Calculated properties

adsorbed Cl₂ on fluorinated bixbyite-phase Y₂O₃(111) with a bridging F density of 3.1 nm⁻², molecular adsorption, coverage 0.52 nm⁻²
functional: HSE06-D3//r2SCAN+rVV10
remark: not checked against measurements; partly dissociated, with a bond stretched by over 18%; at best metastable, as a reacted form is lower in r2SCAN+rVV10
adsorption energy E_ads (negative = exothermic): -0.71 eV

amorphous In-Ga-Zn-O (In:Ga:Zn = 1:1:2), In atom (bonded to 6 O; 3.63 Å from the defect) at an O vacancy holding one H (charge +1; as H on metal; the missing O was bonded to 1 Ga and 2 Zn; nearest metals Ga at 1.9 Å, Zn at 1.9 Å, Zn at 2.5 Å, Ga at 3.3 Å and Zn at 3.4 Å)
functional: HSE06 on r2SCAN geometries
remark: such values missed their lab check, which had only other elements; a learned potential made the glass
¹¹⁵In quadrupolar coupling constant C_Q: -131 MHz